Q: What does r2SCAN give for a single Sn impurity in carbon-doped silicon oxide (SiCOH) with 25% CH2 bridging (in the +2 charge state, mean over the most stable site of each cell) (remark: this method missed its lab check; the glass is a bond-switching model)?
A: The nearest-neighbour distance from Sn is 2.40 Å.

Q: What does HSE06 + Boltzmann transport with a constant mean free path give for L10 PtCd (r2SCAN-relaxed structure) (remark: not checked against measurements)?
A: The [ρ(B) − ρ(0)]/ρ(0) (orbital, B ⊥ J, mean of three axes, Bλ = 100 T nm) is 0.44 %, the [ρ(B) − ρ(0)]/ρ(0) (orbital, B ⊥ J, mean of three axes, Bλ = 1000 T nm) is 16 %, the orbital contribution to the longitudinal magnetoresistance at Bλ = 100 T nm, averaged over x, y and z is 0.097 % and the orbital contribution to the longitudinal magnetoresistance at Bλ = 1000 T nm, averaged over x, y and z is 2.0 %.